crystal, case, theory, remark, length of the shortest hafnium–oxygen bond [Å], maximum bond distance r_max(Hf–O) [Å], length of the shortest hafnium–hydrogen bond [Å], maximum bond distance r_max(Hf–H) [Å], Hf(surface)-Si(adsorbate) bond distance [Å]
clean m-HfO2(001), "surface Hf atom (bonded to 4 O and 2 H, and to Si of the adsorbate; 0.8 Å below the adsorbate-free surface's top heavy atom) beside intact adsorbed Si2H6, coverage 0.95 × 10¹⁴ cm⁻²", r2SCAN+rVV10, "the surface is metastable, as it has a lower form; at best metastable, as a reacted form is lower; a bond of the surface opens", 1.90, 2.19, 2.04, 2.08, 2.94